DFT results

At the r2SCAN+U level, tetragonal FeLiO$_{6}$Si$_{2}$ (P4$_{3}$) shows a modulus of rigidity of 31 GPa and a modulus of elasticity in tension of 79 GPa.
According to r2SCAN+rVV10, La2O2Br (I4/mmm) has a modulus of rigidity of 24 GPa and a modulus of elasticity in tension of 64 GPa.
According to r²SCAN, monoclinic O$_{19}$Zn$_{20}$ (Pm) has a modulus of rigidity of 43 GPa and a modulus of elasticity in tension of 117 GPa.
According to r²SCAN, tetragonal As$_{8}$Be$_{3}$Ge$_{4}$Zn (P$\bar{4}$) has a modulus of rigidity of 54 GPa and a modulus of elasticity in tension of 131 GPa.
At the r²SCAN level, tetragonal Al$_{2}$Co$_{7}$Fe$_{11}$ (P$\bar{4}$m2) shows a modulus of rigidity of 108 GPa and a modulus of elasticity in tension of 274 GPa.
At the r²SCAN level, orthorhombic O$_{12}$W$_{5}$ (Aem2) shows a modulus of rigidity of 91 GPa and a modulus of elasticity in tension of 227 GPa.
At the r²SCAN level, monoclinic H$_{2}$HfO$_{3}$ (P2$_{1}$/c) shows a modulus of rigidity of 58 GPa and a modulus of elasticity in tension of 142 GPa.
At the r²SCAN level, Ge2Si2O7 (C2/c) shows a modulus of rigidity of 61 GPa and a modulus of elasticity in tension of 153 GPa.
At the r²SCAN level, tetragonal HfTa$_{2}$ (I4/mmm) shows a modulus of rigidity of 57 GPa and a modulus of elasticity in tension of 153 GPa.
According to PBEsol, tetragonal BeCo$_{2}$Ta (P4/mmm) has a modulus of rigidity of 60 GPa and a modulus of elasticity in tension of 165 GPa.
At the r²SCAN level, tetragonal LiNa$_{3}$S$_{8}$Si$_{2}$Zn$_{2}$ (P$\bar{4}$) shows a modulus of rigidity of 14 GPa and a modulus of elasticity in tension of 37 GPa.
At the r²SCAN level, tetragonal CoReV$_{2}$ (P4/mmm) shows a modulus of rigidity of 124 GPa and a modulus of elasticity in tension of 319 GPa.
According to r²SCAN, cubic In$_{2}$NSc$_{6}$ (Fm$\bar{3}$m) has a modulus of rigidity of 43 GPa and a modulus of elasticity in tension of 110 GPa.
At the r2SCAN+rVV10 level, La5Si3Br (P63/mcm) shows a modulus of rigidity of 33 GPa and a modulus of elasticity in tension of 83 GPa.
According to PBEsol, tetragonal BeGaIr$_{4}$Zn$_{2}$ (P4/mmm) has a modulus of rigidity of 103 GPa and a modulus of elasticity in tension of 271 GPa.
At the r²SCAN level, rhombohedral C$_{2}$TaTiV (R3m) shows a modulus of rigidity of 154 GPa and a modulus of elasticity in tension of 382 GPa.